Task: estimate the r²SCAN+D3(BJ) result for monoclinic Zn$_2$SeS in Cm.
Answer: ZnS–ZnSe mixing energy (P63mc endmembers as reference) 5.259 meV per atom

Task: estimate the r²SCAN result for tetragonal YInAl$_2$N$_4$ in I$\bar{4}$ (+3% biaxial strain in the (001) plane).
Answer: perpendicular strain ε$_⊥$ along the (001) normal -5.584 %

Q: What does r²SCAN give for rhombohedral In$_3$GaAlN$_5$ in R3m (-1.5% biaxial strain in the (10-10) plane)?
A: The lattice constant c is 41.10 Å, the volumetric mass density is 6.319 g/cm³, the average nearest-neighbor distance ⟨d$_{NN}$⟩ is 1.993 Å, the distance from gallium to the closest atom in its first coordination shell is 1.905 Å, the maximum first-shell Ga–neighbour separation r$_{max}$ is 2.041 Å and the perpendicular strain ε$_⊥$ along the (10$\bar{1}$0) normal is 1.280 %.

Task: estimate the r²SCAN result for HfAl5 in Cmmm (+1% uniaxial strain along [001]) (remark: without LO-TO splitting).
Answer: highest-frequency Γ mode without LO–TO splitting 325 cm^-1

Q: What does HSE06 give for tetragonal SrIrPdGa$_2$ in I$\bar{4}$m2?
A: The DOS within ~0.2 eV of E$_F$ is 0.379 states/eV per atom.

Task: estimate the r²SCAN result for hexagonal MgTiAu$_2$ in P6$_3$/mmc (remark: doubtful).
Answer: phonon contribution to the basal-plane electrical resistivity at 300 K 128.6 uOhm cm, phonon-limited resistivity along the c axis at 300 K 110.1 uOhm cm, electron-phonon coupling parameter 0.350 and conduction-electron mean free path at 300 K 7.334 nm

Task: estimate the HSE06 result for Sr3CaZn2 in P4/mmm.
Answer: calculated E$_{gap}$ 0.00 eV

Task: estimate the PBEsol result for tetragonal SrAgO$_2$ in P4/mmm (-0.8% uniaxial strain along [001]).
Answer: volume 14.4 Å³/atom